Simulation summary

Formula, Space group, Case, Theory, Remark, Average electron effective mass [m₀]
Mg3Zn3S5Se, P1, -1.2% uniaxial strain along [100], r2SCAN meta-GGA, -, 0.23
Br6Cu2Te, R-3, -, TM, -, 0.58
K2O4PTl, Imm2, "(001) biaxial strain, ε = -1.5%", GGA-PBEsol, -, 1.06
Cu2NaS4V, P-42m, constrained to the NaCu2VSe4 lattice, r2SCAN meta-GGA, -, 2.84
AsCsS3, Immm, -, HSE06 hybrid DFT, doubtful, 1.77
C7H8S, P21, "(010) biaxial strain, ε = +2.4%", SCC-DFTB+LJ (tight binding), doubtful, 7.80
AlIn4P4Sb, Imm2, at a pressure of 1 GPa, r2SCAN meta-GGA, -, 0.10
scandium oxyorthosilicate (Sc2SiO5), Pnma, -, GGA-PBEsol, -, 1.73
rubidium dichloroiodide (RbICl2), P63/mmc, -, GGA-PBEsol, -, 0.96
Cu2Ga2S3Te, C2, -, PBEsol+D3(BJ), -, 0.11
O3Sn2Zn, P21/m, -, rev-vdW-DF2, -, 1.26
B7N2P5, I-4m2, -, GGA-PBEsol, -, 0.30